DFT results

Calculations on SnSiGe<sub>4</sub>C<sub>2</sub> (Pm) with DFT (r2SCAN) (remark: doubtful: the cell and its end members may not have kept one structure) yield a mixing energy relative to SnSi<sub>5</sub>C<sub>2</sub> and SnGe<sub>5</sub>C<sub>2</sub> in the Pmm2 structure of -0.399 meV per atom.

With DFT (r2SCAN), we obtain for SnZrBr<sub>6</sub> (R-3) an average volume per atom of 33 A^3/atom.